Compound; Symmetry; Case; Method; Remark; Result; experiment
MnFePtNi5; #71; +1% uniaxial strain along [001]; DFT (PBEsol); -; computed band gap 0.00 eV; -
Sn2CGe; #160; -1.5% biaxial strain in the (10-10) plane; DFT-LDA; -; volume 21.4 Å³/atom; -
trigonal GeSb4Te7; -; -1.6% biaxial strain in the (0001) plane; rVV10; -; "lattice constant a 4.308 Å; lattice constant c 24.36 Å; density 6.163 g/cm³; mean distance to the nearest neighbour 3.055 Å; shortest distance from Sb to its first shell of neighbours 3.039 Å; longest distance from Sb to its first shell of neighbours 3.235 Å"; "unstrained GeSb4Te7 (hexagonal, P-3m1): a = 4.21, c = 23.65 Å; unstrained GeSb4Te7 (trigonal, P-3m1): density = 6.503 g/cm³ (calculated from lattice parameters)"
Sr2Mn2VF12; #2; -; r2SCAN meta-GGA; -; net moment 0.65 μB/atom; -
Y3Sc4N7; #166; R-3m order with 14% unlike pairs; optB88-vdW; doubtful: it includes the strain energy of another functional's geometry; energy relative to the R3m order 1.391 meV/atom; -
Si7C4Ge3; #160; at 1.5 GPa; rev-vdW-DF2; -; "lattice constant a 3.037 Å; lattice constant c 73.93 Å; density 3.902 g/cm³; mean distance to the nearest neighbour 2.084 Å; shortest distance from Si to its first shell of neighbours 1.841 Å; longest distance from Si to its first shell of neighbours 2.722 Å"; -
ZrTi2N3; #71; -3% biaxial strain in the (001) plane, other dimensions held; r2SCAN meta-GGA; -; computed band gap 0.00 eV; -
Al3GaO6; #8; -; PET-MAD-S 1.6 (machine-learned potential); -; volume 9.7 Å³/atom; -
IrCuAl5; #8; -; r2SCAN meta-GGA; -; "density 6.192 g/cm³; mean distance to the nearest neighbour 2.574 Å; lattice constant a 12.10 Å; lattice constant b 2.792 Å; lattice constant c 6.407 Å; β of the conventional cell 104.5 °"; -
Ti3VO8; P-4m2; +1.6% uniaxial strain along [001]; rSCAN; -; largest spin moment on one atom 1.052 μB; -
Pt2AuAg; #10; -; AM05; doubtful: it includes the strain energy of another functional's geometry; energy of formation -0.02 eV/atom; -
InGaPAs; #156; -; DFT (PBE); doubtful: the gap is so narrow that the bands may be crossed or inverted; computed band gap 0.13 eV; -
GeSi5N8; #82; +1% biaxial strain in the (110) plane; SevenNet-l3i5+D3(BJ) (machine-learned potential); -; "energy relative to the unstrained cell 3.177 meV/atom; mean in-plane stress, positive in tension 5.083 GPa"; -
Pt2LaZn; P4/mmm; -; DFT (PBEsol); -; "density of states within about 0.2 eV of the Fermi level 0.407 states/eV per atom; mean Fermi velocity 6.160 10⁵ m/s"; -
ZrSnSe4; #10; -; DFT-LDA; -; density of states within about 0.2 eV of the Fermi level 0.272 states/eV per atom; -
Co2Pd2SiGe; P3m1; on the lattice of Co2Ni2SiGe; DFT (PBEsol); -; "mean distance to the nearest neighbour 2.296 Å; mean distance from the Pd site to its first shell of neighbours 2.542 Å"; -
Co3PdSi4; #146; -1% biaxial strain in the (10-10) plane; DFT (PBEsol); -; volume 11.2 Å³/atom; -
LaAlGa2S6; #123; -; SevenNet-l3i5 (machine-learned potential); without LO-TO splitting; top optical phonon 366 cm-1; -
In3AlN4; #6; -3% biaxial strain in the (001) plane; PET-OMAD-S (machine-learned potential); -; "energy relative to the unstrained cell 20.32 meV/atom; mean in-plane stress, positive in tension -7.736 GPa"; -
CrMn3O6; R3; -; BLYP; -; "density of states within about 0.2 eV of the Fermi level 0.480 states/eV per atom; spin polarisation near the Fermi level 99.47 %; largest spin moment on one atom 3.991 μB"; -
cubic NaTaO3; #221; +3% uniaxial strain along [001]; PBE+SOC; -; computed band gap 2.02 eV; unstrained NaTaO3 (orthorhombic perovskite, Pnma): band gap = 4.0 eV
NiPb2; #58; -; PET-OMat-S (machine-learned potential); -; lowest optical phonon at the zone centre (negative if imaginary) 35.82 cm⁻¹; -
TiNi2Al3; #164; -; DFT (PBE); -; "lattice constant a 2.786 Å; lattice constant c 12.51 Å; density 4.863 g/cm³; mean distance to the nearest neighbour 2.558 Å"; -
SnTiS2Se2; #156; +1% biaxial strain in the (0001) plane; rVV10; -; volume 23.6 Å³/atom; -